clean W(110) compared with amorphous SiO2 with an OH density of 4.1 nm⁻², initial uptake of AlCl3 with no inhibitor, precursor at 10 Pa
functional: transition-state theory on optB88-vdW//r2SCAN+rVV10 (no better than guessing on published processes)
remark: r2SCAN+rVV10 missed its lab check on sticking probabilities; first steps on ideal surfaces, not a film's selectivity; one patch of a glass that a learned potential made; the reference surface relaxed to a lower form; the slab has a lower form; this approach missed its lab check on selectivity; uptake on SiO2 may be too high; uptake on W(110) may be too high
decadic logarithm of the uptake rate ratio r(W(110))/r(SiO2) at 150 °C: 0.0
decadic logarithm of the uptake rate ratio r(W(110))/r(SiO2) at 250 °C: 0.0
decadic logarithm of the uptake rate ratio r(W(110))/r(SiO2) at 350 °C: 0.0